First-principles data

formula	space group	system	functional	remark	CBM effective mass [m_0]
Pb5S2Se2Te	R3m, No. 160	-	r2SCAN meta-GGA	doubtful	0.16
C2Cl4N3P	Cmcm, No. 63	-2% uniaxial strain along [001]	rVV10	doubtful	3.15